Calculated properties

amorphous In-Ga-Zn oxide (In:Ga:Zn = 4:1:1), O atom (bonded to 3 In and 1 Zn at 2.00 to 2.36 Å), defect-free, quenched sample 6
functional: LAK on r2SCAN geometries
remark: such values missed their lab check; a learned potential made the glass
¹⁷O C_Q: 2.62 MHz